{"formula": "Ti2TaNbSi8", "sg": "Cm", "case": "+0.5% [001] uniaxial strain", "xc": "GGA-PBEsol", "cell length a [Å]": 7.044, "lattice parameter b [Å]": 7.153, "c-axis length [Å]": 7.036, "ρ_calc [g/cm^3]": 5.753, "avg. NN distance r_NN [Å]": 2.502, "minimum first-shell coordination distance d_min of Si [Å]": 2.411}
{"formula": "SmTiCo11", "sg": "Imm2", "xc": "GGA-PBE", "cell length a [Å]": 4.678, "lattice parameter b [Å]": 8.382, "c-axis length [Å]": 8.353}